Within r²SCAN+SOC, ZrW6B7 (C2/c) (far pair) (remark: doubtful: it includes the strain energy of another functional's geometry) is found to have an energy of the pair relative to the two isolated defects of 0.017 eV.

Ta2Mo2Si2BC5 (Cm) (two solute atoms near each other) was studied in MS1 (remark: doubtful: it includes the strain energy of another functional's geometry), where its energy of the pair relative to the two isolated defects equals -5.949 eV.

Ba2Ga4PSe7 (C222) (close pair) was studied in HISS (remark: doubtful: it includes the strain energy of another functional's geometry), where its energy of the pair relative to the two isolated defects equals 0.017 eV.

CdIn7P4As3Sb (P1) (middle dopant pair) was studied in OFR2 (remark: doubtful: it includes the strain energy of another functional's geometry), where its energy of the pair relative to the two isolated defects equals 0.063 eV.

K3Na3Pt3SbTe5 (Cm) (two solute atoms near each other) was studied in HISS (remark: doubtful: it includes the strain energy of another functional's geometry), where its energy of the pair relative to the two isolated defects equals -0.242 eV.

Ge14Sb2Se19 (P1) (two solute atoms near each other) was studied in BEEF-vdW (remark: doubtful: it includes the strain energy of another functional's geometry), where its energy of the pair relative to the two isolated defects equals -1.225 eV.

Within optPBE-vdW, Ti6O11Cl (Cm) (two solute atoms far from each other) (remark: doubtful: it includes the strain energy of another functional's geometry) is found to have an energy of the pair relative to the two isolated defects of 1.375 eV.

ordered Na2CaGeI0.5Cl5.5 (P1) (two solute atoms near each other) was studied in r²SCANh (remark: doubtful: it includes the strain energy of another functional's geometry), where its energy of the pair relative to the two isolated defects equals -0.008 eV.

Sr4Sn2PO7 (Cmm2) (far pair) was studied in SCAN0 (remark: doubtful: it includes the strain energy of another functional's geometry), where its energy of the pair relative to the two isolated defects equals -0.943 eV.

Na8SbSe7 (Cm) (middle dopant pair) was studied in HISS (remark: doubtful: it includes the strain energy of another functional's geometry), where its energy of the pair relative to the two isolated defects equals -1.027 eV.

Ni5SbGe2S8 (P1) (two solute atoms near each other) was studied in r²SCAN+SOC (remark: doubtful: it includes the strain energy of another functional's geometry), where its energy of the pair relative to the two isolated defects equals -1.096 eV.

Cu4Zn2Sn2CSe7 (Cm) (two solute atoms far from each other) was studied in WC (remark: doubtful: it includes the strain energy of another functional's geometry), where its energy of the pair relative to the two isolated defects equals -0.127 eV.

Within DFT-LDA, Al16P10SiAs5 (Cc) (two solute atoms far from each other) (remark: doubtful: it includes the strain energy of another functional's geometry) is found to have an energy of the pair relative to the two isolated defects of -0.052 eV.

Within GGA-PBEsol, K5SrNa2Ag4As4 (P1) (far pair) (remark: doubtful: the reference from which the result counts may be unsound) is found to have an energy of the pair relative to the two isolated defects of 0.064 eV.

Ba5CaSi12 (Cm) (two solute atoms near each other) was studied in r²SCAN (remark: doubtful: the result may have an error that comes from the set-up or the analysis), where its energy of the pair relative to the two isolated defects equals -0.303 eV.

Within BEEF-vdW, Sr6Au9Ag3Al10Cd2 (P1) (middle pair) (remark: doubtful: it includes the strain energy of another functional's geometry) is found to have an energy of the pair relative to the two isolated defects of -0.015 eV.